Computed values

AuIrS2 in No. 166, under uniaxial strain of +2% in the [0001] direction, other dimensions fixed by PET-OMAD-S+D3(BJ) (machine-learned potential) → elastic strain energy 7.478 meV per atom, uniaxial tensile stress (negative in compression) 6.412 GPa
GaAl3P3Sb in No. 8, -3% [010] uniaxial strain by r2SCAN-L → elastic strain energy 7.711 meV per atom, uniaxial tensile stress (negative in compression) -3.836 GPa
tetragonal STO in No. 140, -1% [100] uniaxial strain by PBEsol → elastic strain energy 0.983 meV per atom, uniaxial tensile stress (negative in compression) -2.720 GPa
Ruddlesden–Popper Sr3Ti2O7, [100], [001] shear strain component = +2.25% by r2SCAN → elastic strain energy 1.693 meV per atom, shear component of the stress tensor 1.866 GPa
Ca3SeC3 in No. 187, (0001) biaxial strain, ε∥ = +2%, ε⊥ = 0 by r2SCAN → elastic strain energy 7.822 meV per atom, average of the two in-plane principal stresses (tension taken as positive) 3.257 GPa
CaZrN2 in No. 166, (0001) biaxial strain, ε = -0.5% by PET-OMat-S (machine-learned potential) → elastic strain energy 0.849 meV per atom, average of the two in-plane principal stresses (tension taken as positive) -2.042 GPa
Be2ZnHgS4 in No. 111, (001) biaxial strain, ε = +1% by PBEsol → elastic strain energy 1.117 meV per atom, average of the two in-plane principal stresses (tension taken as positive) 0.994 GPa
SnSTe in No. 24, -3% [100] uniaxial strain by SG4 → elastic strain energy 1.619 meV per atom, uniaxial tensile stress (negative in compression) -0.509 GPa
In4Sb3Bi in P-43m, +1.5% biaxial strain in the (001) plane by BEEF-vdW → elastic strain energy 2.157 meV per atom, average of the two in-plane principal stresses (tension taken as positive) 0.627 GPa
CuAu-ordered InGaP2 in No. 115, under uniaxial strain of +1% in the [001] direction, other dimensions fixed by MACE-MPA-0 (machine-learned potential) → elastic strain energy 0.786 meV per atom, uniaxial tensile stress (negative in compression) 1.048 GPa
Ta3AlC2 in P63/mmc, +0.5% uniaxial strain along [0001] by PET-OMAD-S (machine-learned potential) → elastic strain energy 0.242 meV per atom, uniaxial tensile stress (negative in compression) 1.235 GPa
NaInSe2 in No. 164, (0001) biaxial strain, ε∥ = -3%, ε⊥ = 0 by r2SCAN+rVV10 → elastic strain energy 18.80 meV per atom, average of the two in-plane principal stresses (tension taken as positive) -4.519 GPa